Simulation summary

Cu3Ni4 (space group I4/mmm), (001)-plane biaxial strain: +1.5% by EAM (force field) -> volume 11.5 Å³/atom
Sc5P4S (space group I4/mmm), at 3 GPa by r2SCAN+rVV10 -> volume 17.9 Å³/atom
AgMg2BaSi (space group I4mm) by PET-OMAD-S (machine-learned potential) -> volume 24.5 Å³/atom
InAlGaPdIr2Ta3 (space group Pm), +0.75% [001] uniaxial strain by r²SCAN -> volume 16.2 Å³/atom